{"compound": "orthorhombic CsP", "space_group": "P212121", "method": "r2SCAN+rVV10", "formation energy [eV atom⁻¹]": -0.57}
{"compound": "trigonal HfZnF6", "space_group": "P312", "method": "HSE", "theoretical band gap E_g [eV]": 8.60}
{"compound": "rhombohedral WTa2Ba4O12", "space_group": "R-3m", "system": "temperature: 300", "method": "Boltzmann equation in PET-MAD, on a structure that the potential relaxed and DFT didn't", "κ_C/(κ_P + κ_C) at 300 K (phonon BTE, ML potential) [%]": 13, "fractional four-phonon scattering rate Γ_4/Γ_tot of heat-carrying phonons at 300 K from the Boltzmann transport equation (BTE) using an ML interatomic potential [%]": 8, "phonon mean free path at 50% cumulative lattice thermal conductivity at 300 K (BTE, machine-learning potential) [nm]": 11.5}
{"compound": "rhombohedral CdCs4P2", "space_group": "R-3m", "method": "r2SCAN+rVV10", "calculated density [g cm⁻³]": 3.79, "formation energy ΔE_cp relative to the most competing phases [meV/atom]": -62, "cohesive energy E_c [eV atom⁻¹]": 2.12}